Simulation summary

* (001)Si/SiO$_{2}$ structure (model no. 3), Si atom (bonded to 2 O at 1.62 to 1.85 Å and 2 Si at 2.34 to 2.38 Å; 4.3 Å from the defect's centre; 0.8 Å into the Si from the interface) at a Si vacancy (charge +1; spin moment 1 μB; 0.6 Å into the Si from the interface) in a stack: HSE (remark: one small model of the interface; includes a wider rearrangement of the stack; atoms move off their sites; not converged with the cell's size) ground-state IAO charge of Si 0.95 e
* the reaction Ru(chd)(CO)3* → Ru(cyclo[CH2CHCHCHCHCH])(CO)3* + H* on Al-terminated RuAl(100), chd: 1,3-cyclohexadiene: RPBE//rev-vdW-DF2 (remark: an adsorbed state has a lower form, perhaps behind a barrier; the barrier may be too low, as DFT didn't follow the whole path; the reactant is unbound in this method, so this means little) transition-state energy relative to the adsorbed reactant 0.70 eV
* reaction CHNH* → CH* + NH* on Si/Ti-terminated C54-TiSi2(131) (axes a < b < c): harmonic transition-state theory on RPBE//rev-vdW-DF2 log10 k$_{fwd}$ (s⁻¹) at 200 °C 0.9, log10 k$_{fwd}$ (s⁻¹) at 300 °C 3.1, log10 k$_{fwd}$ (s⁻¹) at 400 °C 4.7, lg(k$_{rev}$/s⁻¹) at 300 °C, site-normalised, unit coverages -6.0
* aqueous cleavage of the Si-F bond of Si(OSiH3)2(OH)-F (a cluster model of fluorinated SiO2) by water, 3 further explicit waters, in pure water, associative path: ωB97M-V/C-PCM//B3LYP-D4 (remark: this method missed its lab check) ΔG‡ at 25 °C (maximum rise in G from the reactants or any prior minimum) 76.2 kJ mol⁻¹, decadic logarithm of the Eyring–Polanyi rate per bond in s⁻¹ at 25 °C in neat water -0.6
* reaction SiH2Cl2* → SiHCl2* + H* on Ni/Si-terminated NiSi(111) precovered with 1.9 acac per nm², 1.54 nm² cell, acac: acetylacetonate: optB88-vdW//rev-vdW-DF2 (remark: the same calculation in rev-vdW-DF2 missed its lab check on clean surfaces' barriers; it binds differently on the clean surface; the clean surface's cell may differ in width) change in transition-state energy from the clean surface, with both energies relative to the gas -0.24 eV
* Mo native oxide, modeled as a-MoO$_{3}$ with 4.1 OH/nm², reaction Ru(acac)2(CO)2 → Ru(acac)2(CO)* + CO (Ru(acac)2(CO)2 = bis(acetylacetonato)dicarbonylruthenium), 1.46 nm² cell, gas at 10 Pa: transition-state theory on HSE06-D3(BJ)//r²SCAN+rVV10 (remark: r2SCAN+rVV10 missed its lab check on sticking probabilities; an upper limit; from a constrained structure, not a true saddle; its electronic state is in doubt; one patch of a glass that a learned potential made; with estimated vibrations) log10 of the site-normalized net reaction rate in s⁻¹ at 150 °C, with competing channels neglected -11.8, log10 of the site-normalized net reaction rate in s⁻¹ at 250 °C, with competing channels neglected -10.4, log10 of the site-normalized net reaction rate in s⁻¹ at 350 °C, with competing channels neglected -9.5, log10 of the site-normalized net reaction rate in s⁻¹ at 450 °C, with competing channels neglected -8.7
* monoclinic ZrO2 (P21/c), Ga on Zr's site, charge -1, no free-carrier scattering, 1e20 defects/cm³, averaged over directions: HSE06 (partly with r²SCAN force constants) + T-matrix and Boltzmann transport (remark: the same calculation in r2SCAN missed its lab check on dopants that give free carriers; the defect's scattering is probably a little low; the host's anharmonic force constants fit less well than usual) lattice thermal conductivity at 300 K with defect scattering from force-constant changes only 9.30 W/(m K)
* amorphous Si$_{3}$N$_{4}$ with 4.3×10¹⁴ cm⁻² NH$_{2}$ and 4.3×10¹⁴ cm⁻² NH, TiCl4 adsorbed on a full inhibitor layer of acetylacetone (enol) (bound by Hacac + NH2* → C5H7O2* + NH3; 3.4 per nm²), less one molecule per cell,, 1.16 nm² cell, gas at 10 Pa: transition-state theory on optB88-vdW//r²SCAN+rVV10 (remark: not checked against measurements; one patch of a glass that a learned potential made; the slab has a lower form; with estimated vibrations) log10 of the equilibrium fractional coverage of the molecular (non-dissociated) precursor state at 250 °C, ignoring its reactions -3.4